Relaxed structures from a DFT study of the gas-phase abstraction Al(CH3)2Cl + Br → Al(CH2)(CH3)Cl + HBr

They can include metastable forms and fragments. Learned potentials proposed many of the starting structures.

The reactants' complex (1 Al, 1 Br, 2 C, 1 Cl and 6 H atoms, doublet), relaxed in ωB97X-D3(BJ):
11
pbc="F F F"
Al -0.533 -0.001 0.785
C 1.665 0.482 0.054
H 2.064 0.77 1.031
H 1.389 1.274 -0.648
H 1.928 -0.503 -0.343
C -1.27 -0.499 -0.938
H -2.33 -0.778 -0.805
H -0.749 -1.368 -1.369
H -1.232 0.334 -1.657
Cl -0.966 1.891 1.608
Br 0.033 -1.604 2.281
